cubic C1 F4 (space group I-43m); DFT-HSE06; computed least direct gap: 11.88 eV